Task: estimate the DFT-PBEsol result for the band of the N-H stretch of hydrogen-bonded NH bonded to two Si (one mode per cell) at the reacting site after the step N-H* + SiPh(OMe)3 → N-SiPh(OMe)2* + MeOH on (0001) surface of β-Si$_3$N$_4$ bearing 6.0 NH$_2$ and 6.0 NH per square nanometer (lateral cell size 1.5 nm²) (remark: the product may have lower forms).
Answer: mean length of the bonds involved in the stretch 1.048 angstrom

Q: What does DFT-PBEsol give for the band of the S-H stretch of hydrogen-bonded SH2 bonded to Zn (one mode per cell) at the reacting site after the step S-H* + HfCl4 → S-HfCl3* + HCl on H$_2$S/zb-ZnS(110) (one molecule per top-layer Zn, 1/3 dissociated into SH and H) (lateral cell size 1.2 nm²) (remark: the product may have lower forms)?
A: The mean length of the bonds involved in the stretch is 1.414 angstrom.

Q: What does DFT-PBEsol give for the band of the O-H stretch of OH bonded to Al and Hf (the higher in wavenumber of 2 such; one mode per cell) at the reacting site after the step O-H* + HfCl4 → O-HfCl3* + HCl on (1$\bar{1}$02)-oriented α-Al$_2$O$_3$ with a hydroxylated surface (4.1 terminal and 4.1 bridging OH sites/nm²) (lateral cell size 1.2 nm²) (remark: the product may have lower forms)?
A: The mean length of the bonds involved in the stretch is 0.972 angstrom.

Q: What does r2SCAN+rVV10 give for the band of the Si-O stretch of OH bonded to Si (2 modes per cell) at the reacting site before the step O-Ru(EtCp)* + N2H4 → O-Ru(NHNH2)* + EtCpH (earlier: Ru(EtCp)(dmpd) binds at O-H and loses dmpd as Hdmpd; dmpd = 2,4-dimethylpentadienyl) on low-cristobalite SiO$_2$(101) (single-silanol coverage: 4.9 nm⁻²) (lateral cell size 1.6 nm²)?
A: The mean length of the bonds involved in the stretch is 1.629 angstrom and the bond-projected interatomic force constant in Cartesian coordinates is 26.2 eV/Å².

Task: estimate the rev-vdW-DF2 result for the band of the antisymmetric N-C stretch of CH3 bonded to N (the highest in wavenumber of 3 such; one mode per cell) at the reacting site after the step HfCp(NMe2)3 → Hf(C5H5)(NMe2)2* + NMe2* on pristine Si(100) in the p(2×2) asymmetric-dimer structure (lateral cell size 1.2 nm²) (remark: the product may have lower forms).
Answer: mean length of the bonds involved in the stretch 1.456 angstrom

Q: What does r2SCAN+rVV10 give for the band of the Si-N stretch of N bonded to three Al and Si (mixed with the symmetric Al-N stretch of N bonded to three Al and Si; skeletal bend at Al bonded to four N; one mode per cell) at the reacting site after the step SiMe3(NMe2) → SiMe3* + NMe2* on bare AlN(10-10) (0.9 nm² cell) (remark: the product may have lower forms)?
A: The mean length of the bonds involved in the stretch is 1.774 angstrom, the bond-projected interatomic force constant in Cartesian coordinates is 13.9 eV/Å² and the proportion of the band due to the named motion is 50 %.

Task: estimate the DFT-PBEsol result for the band of the symmetric Mo-O stretch of O bonded to Mo (one mode per cell) at the reacting site before the step O-H* + O-MoO2Cl* → (O)2MoO2* + HCl (earlier: MoO2Cl2 binds at O-H and loses Cl as HCl) on amorphous InGaZnO4 with 6.9 OH per nm² (1.2 nm² cell) (remark: one small patch, and a learned potential made the glass).
Answer: mean length of the bonds involved in the stretch 1.704 angstrom

Q: What does r2SCAN+rVV10 give for the band of the Al-O stretch of O bonded to Al, C and Ru (one mode per cell) at the reacting site after the step AlMe2(OiPr) → AlMe(OiPr)* + Me* on bare Ru(0001) (1.0 nm² cell) (remark: the product may have lower forms)?
A: The mean length of the bonds involved in the stretch is 1.803 angstrom, the bond-projected interatomic force constant in Cartesian coordinates is 11.6 eV/Å² and the proportion of the band due to the named motion is 48 %.